DFT results

## Al8Au4CaSi in P4mm, No. 99, V_Au^× (site 1 of 4), calculated in a cell of 28 atoms
r2SCAN-L results
near-Fermi-level density of states (DOS, window half-width ≈ 0.4 eV): 0.306 states/eV per atom